{"formula": "m-ZrO2", "case": "lanthanum-chlorine pair (La_Zr–Cl_O), charge +1, spin 1/2, on the O site with 3 Zr at a mean 2.09 Å, about C1 symmetry, nucleus: O with 4 Zr at 2.17 to 2.28 Å, 2.8 Å from the atom with the most spin", "xc": "hybrid DFT (HSE06)", "remark": "this charge is never the stable one", "principal ¹⁷O hyperfine value (smallest in size) [MHz]": -1.00, "principal ¹⁷O hyperfine value (middle in size) [MHz]": -1.06, "principal ¹⁷O hyperfine value (largest in size) [MHz]": -13.7, "core-polarization part of the isotropic ¹⁷O hyperfine coupling [MHz]": 3.30}
{"formula": "CHCCCHCO(a) → CHCCCH(a) + CO(a) on the rhodium (100) surface", "xc": "r²SCAN+rVV10//rev-vdW-DF2", "remark": "the same calculation in rev-vdW-DF2 missed its lab check", "activation barrier from the adsorbed reactant [eV]": 0.67}
{"formula": "amorphous HfO2 film on amorphous InGaZn4O7", "case": "Zn atom (bonded to 4 O at 1.95 to 2.12 Å; 2.0 Å from the defect's centre; 1.5 Å into the amorphous InGaZn4O7 from the interface) at an O vacancy (charge 0; 0.6 Å into the amorphous InGaZn4O7 from the interface) in a stack", "xc": "r²SCAN ΔSCF on HSE06 geometries", "remark": "atoms' shifts narrowly missed their lab check; one small model of the interface", "core-level Zn 2p binding-energy shift (relative to the mean line inside the amorphous InGaZn4O7 without the defect) [eV]": -0.48}
{"formula": "amorphous In-Zn oxide (In:Zn = 2:1)", "case": "O atom (bonded to 4 In; 3.71 Å from the defect) at interstitial H (charge +1; as a hydroxyl; nearest metals In at 2.7 Å, In at 2.8 Å, Zn at 2.8 Å, In at 2.9 Å and In at 3.1 Å)", "xc": "LAK on r²SCAN geometries", "remark": "such values missed their lab check; a learned potential made the glass; the sign means little, as η is near 1", "quadrupole coupling C_Q of ¹⁷O [MHz]": -1.65}